formula	symmetry	functional	density [g/cm³]
Nb₅S₈	P312, #149	r2SCAN+rVV10	4.98
Ag₂(PF₆)F₂	P-3m1, #164	DFT (r2SCAN)	4.32
V₃CrPd₁₂	P4/mmm, #123	DFT (r2SCAN)	10.5
Np₂Se₅	P4₂/nmc, #137	DFT (r2SCAN)	8.77